AgRuLa$_2$ (space group P4/mmm) | DFT-r2SCAN | mean Bader basin volume (La): 22.7 Å³ | mean Bader basin volume (Ru): 25.8 Å³ | mean Bader basin volume (Ag): 28.6 Å³
SeF (space group P1) | r2SCAN+rVV10 | mean Bader basin volume (Se): 22.7 Å³ | mean Bader basin volume (F): 14.4 Å³
monoclinic In3Hg2CeCl6 (space group C2/m) | r2SCAN+U | mean Bader basin volume (Ce): 20.3 Å³ | mean Bader basin volume (Hg): 37.5 Å³ | mean Bader basin volume (In): 25.8 Å³ | mean Bader basin volume (Cl): 34.6 Å³
Ga$_2$BaO$_4$ (space group Ama2) | DFT-r2SCAN | mean Bader basin volume (Ba): 25.6 Å³ | mean Bader basin volume (Ga): 9.1 Å³ | mean Bader basin volume (O): 16.5 Å³
CeRb$_2$Te$_3$ (space group C2/m) | r2SCAN+rVV10 | mean Bader basin volume (Rb): 30.1 Å³ | mean Bader basin volume (Ce): 22.0 Å³ | mean Bader basin volume (Te): 53.6 Å³
Rb$_2$NaC$_2$O$_6$ (space group R-3m) | DFT-r2SCAN | mean Bader basin volume (Rb): 24.1 Å³ | mean Bader basin volume (Na): 8.4 Å³ | mean Bader basin volume (C): 3.1 Å³ | mean Bader basin volume (O): 16.4 Å³
Zn$_7$RhLa$_2$ (space group P-4m2) | DFT-r2SCAN | mean Bader basin volume (La): 22.8 Å³ | mean Bader basin volume (Rh): 21.8 Å³ | mean Bader basin volume (Zn): 17.7 Å³
Y2MnIr3P4 (space group P-4m2) | DFT-r2SCAN | mean Bader basin volume (Y): 14.5 Å³ | mean Bader basin volume (Mn): 11.9 Å³ | mean Bader basin volume (Ir): 19.7 Å³ | mean Bader basin volume (P): 15.6 Å³
Sr3Cr2O8 (space group P1) | r2SCAN+U | mean Bader basin volume (Sr): 16.4 Å³ | mean Bader basin volume (Cr): 7.4 Å³ | mean Bader basin volume (O): 14.5 Å³
SnK$_2$S$_4$ (space group C2/m) | r2SCAN+rVV10 | mean Bader basin volume (K): 22.4 Å³ | mean Bader basin volume (Sn): 18.5 Å³ | mean Bader basin volume (S): 34.6 Å³
YB12H12 (space group C2/c) | DFT-r2SCAN | mean Bader basin volume (Y): 19.6 Å³ | mean Bader basin volume (B): 6.7 Å³ | mean Bader basin volume (H): 10.9 Å³
Ni$_2$Zr$_6$N (space group C2/m) | DFT-r2SCAN | mean Bader basin volume (Zr): 17.8 Å³ | mean Bader basin volume (Ni): 21.5 Å³ | mean Bader basin volume (N): 12.2 Å³
ZnNiPr (space group P-62m) | DFT-r2SCAN | mean Bader basin volume (Pr): 20.9 Å³ | mean Bader basin volume (Ni): 18.9 Å³ | mean Bader basin volume (Zn): 18.0 Å³
Ag2HgSnF8 (space group P2/m) | DFT-r2SCAN | mean Bader basin volume (Ag): 20.2 Å³ | mean Bader basin volume (Hg): 21.9 Å³ | mean Bader basin volume (Sn): 9.4 Å³ | mean Bader basin volume (F): 15.2 Å³
SnPdAs$_2$ (space group C2/m) | DFT-r2SCAN | mean Bader basin volume (Pd): 19.9 Å³ | mean Bader basin volume (Sn): 21.1 Å³ | mean Bader basin volume (As): 21.0 Å³
Cu$_2$BaTlCl$_6$ (space group C2/c) | r2SCAN+U+rVV10 | mean Bader basin volume (Tl): 29.5 Å³ | mean Bader basin volume (Ba): 26.1 Å³ | mean Bader basin volume (Cu): 17.1 Å³ | mean Bader basin volume (Cl): 30.8 Å³
KNiAu$_3$C$_6$N$_6$ (space group P312) | DFT-r2SCAN | mean Bader basin volume (K): 20.9 Å³ | mean Bader basin volume (Ni): 8.6 Å³ | mean Bader basin volume (Au): 26.4 Å³ | mean Bader basin volume (C): 11.8 Å³ | mean Bader basin volume (N): 19.0 Å³
Ru$_2$Sc$_3$Si$_4$ (space group C2/m) | DFT-r2SCAN | mean Bader basin volume (Sc): 11.0 Å³ | mean Bader basin volume (Ru): 21.3 Å³ | mean Bader basin volume (Si): 18.2 Å³
ScK$_2$RbI$_6$ (space group R3) | r2SCAN+rVV10 | mean Bader basin volume (Rb): 29.4 Å³ | mean Bader basin volume (K): 23.4 Å³ | mean Bader basin volume (Sc): 11.5 Å³ | mean Bader basin volume (I): 56.9 Å³
In$_2$NbTi$_3$N$_2$ (space group P3m1) | DFT-r2SCAN | mean Bader basin volume (Ti): 10.3 Å³ | mean Bader basin volume (Nb): 15.0 Å³ | mean Bader basin volume (In): 23.9 Å³ | mean Bader basin volume (N): 11.4 Å³
AlNaH$_3$BP$_2$O$_{10}$ (space group C2/c) | DFT-r2SCAN | mean Bader basin volume (Na): 8.5 Å³ | mean Bader basin volume (Al): 3.2 Å³ | mean Bader basin volume (H): 1.6 Å³ | mean Bader basin volume (B): 1.1 Å³ | mean Bader basin volume (P): 2.7 Å³ | mean Bader basin volume (O): 14.3 Å³
YScO2(O2) (space group Cm) | DFT-r2SCAN | mean Bader basin volume (Y): 11.9 Å³ | mean Bader basin volume (Sc): 8.8 Å³ | mean Bader basin volume (O): 12.4 Å³
Co$_3$C$_2$O$_{10}$Se$_2$ (space group C2/m) | r2SCAN+U | mean Bader basin volume (Co): 9.6 Å³ | mean Bader basin volume (C): 5.3 Å³ | mean Bader basin volume (Se): 16.2 Å³ | mean Bader basin volume (O): 13.7 Å³
PaSe$_4$Br$_6$ (space group P-1) | r2SCAN+rVV10 | mean Bader basin volume (Pa): 19.0 Å³ | mean Bader basin volume (Se): 30.4 Å³ | mean Bader basin volume (Br): 37.4 Å³